First-principles data

According to GGA-PBEsol, Cs2PtF6 (cesium hexafluoroplatinate(IV)) (Fm-3m) has a volume of 20.3 Å^3/atom. At the HSEsol level, Al2CTe (R3m) shows a calculated smallest direct gap of 1.072 eV. According to rev-vdW-DF2, a neutral Mo vacancy in WMoSeTe3 (P3m1) (24-atom cell) (remark: doubtful: the moment doesn't fit the electron count, so bands are partly filled on this k-mesh) has a total magnetization of the cell of 1.12 μ_B and a highest spin moment of any atom of 0.182 μ_B. According to DFT-LDA, tetragonal hafnium oxide(100) surface (8.8 Å film) has an avg. NN distance r_NN of 2.033 Å, a geometric slab thickness excluding atomic radii of 7.174 Å and a separation of the closest pair of atoms of 1.986 Å. At the RPBE+D3 level, CaCdZn2Br8 (P-1) shows an electron effective mass of 0.35 mₑ. At the MS2 level, the (110) face of Ta (tantalum) (Im-3m) (21.1 Å film) shows a work function φ of 4.82 eV. As measured, it has a work function of 4.8 eV (single crystal, (110) face, linear temperature fit extrapolated to 0 K, thermionic emission). According to WC, monoclinic AlGaO3 (C2/m) has a volume of 10.2 Å^3/atom. According to r2SCAN+rVV10, L12 CoPd3(111) surface (4.5 Å film) (remark: doubtful: it includes the strain energy of another functional's geometry) has a surface energy σ of 1.70 J/m2. At the GGA-PBEsol level, Cs-site Ba (BaCs) in ordered Cs0.25Rb0.75H (Pm-3m) (1 in 4) shows a substitution energy E_sub of -0.15 eV. According to GGA-PBEsol, Ta2WN3(10-10) surface (P-62m) (17.9 Å film) has a DOS within ~0.2 eV of E_F of 0.422 states/eV per atom. At the GGA-PBE level, Te-site P (PTe) in Li3SbTe4 (P-43m) (1 in 16) shows a lattice constant a of 6.779 Å, a ⟨d_NN⟩ (dopant site, 4-fold coordination) of 2.609 Å and a per-atom volume change ΔV/V_0 of -2.231 %. At the DFT-LDA level, ordered Ba0.5Sr0.5Zr0.5Ti0.5O3 (F-43m) shows a volume of 13.0 Å^3/atom. At the GGA-PBEsol level, PtPdNi2Si2Ge2 (Pm) shows a calculated E_gap of 0.00 eV. At the r2SCAN+rVV10 level, Te-site As (AsTe) in PtMoSe3Te (P3m1) (1 in 4) shows a DOS within ~0.4 eV of E_F of 0.463 states/eV per atom. According to GGA-PBE, Ge substituting for Al (11-fold site) in Cu2Al3 (P-3m1) (under +1.6% of biaxial strain in the (0001) plane, 1 in 27) has a DOS within ~0.4 eV of E_F of 0.300 states/eV per atom. According to DFT-LDA, Si-site As (AsSi) (next to 4 Si) in GeSi2 (P3m1) (1 in 16) (remark: doubtful: the moment doesn't fit the electron count, so bands are partly filled on this k-mesh) has a total magnetization of the cell of 0.526 μ_B and a highest spin moment of any atom of 0.024 μ_B. According to GGA-PBE, the (110) surface of MgAg2Al (Fm-3m) (9.2 Å film) has a work function φ of 4.31 eV. At the GGA-PBE level, WVO4 (Cmmm) shows a volume of 10.9 Å^3/atom. According to GGA-PBE, the (11-20) surface of WSiC2 (P3m1) (4.7 Å film) has a DOS within ~0.2 eV of E_F of 0.433 states/eV per atom. According to PET-OMAD-S (machine-learned potential), a neutral Ir antisite on the Sc site (IrSc) in LaScIr4 (F-43m) (24-atom cell, from the pure elements) has a formation energy of 4.09 eV. At the GGA-PBEsol level, YSc2InN4 (R-3m) shows an incompressibility of 192 GPa. According to GGA-PBEsol, α-Sr2VO4(001) surface (I4/mmm) (6.3 Å film) has an avg. NN distance r_NN of 2.121 Å, a geometric slab thickness excluding atomic radii of 3.932 Å and a separation of the closest pair of atoms of 1.891 Å. According to GGA-PBEsol, the (001) surface of MgO (Fm-3m) (12.6 Å film) has an electron affinity of 1.58 eV. Measurements on MgO (Fm-3m) find an electron affinity of 1 eV. At the r²SCAN level, IrCuAl2(110) surface (Cmme) (8.7 Å film) shows a DOS within ~0.2 eV of E_F of 0.356 states/eV per atom.